First-principles data

r2SCAN+rVV10 predicts that Hf(NEtMe)4 adsorbed on Si(100)-(2×1), with one Cl on each dimer atom (undissociated, 0.42 molecules/nm²) (remark: the gap nearly closes, so it's sensitive to the cell and method) has a shortest adsorbate-surface Hf(ads)···Cl(surf) contact (non-bonded) of 4.17 Å, a largest change in Hf–N bond distance upon adsorption of -0.017 Å and a largest change in C–H bond distance upon adsorption of 0.011 Å.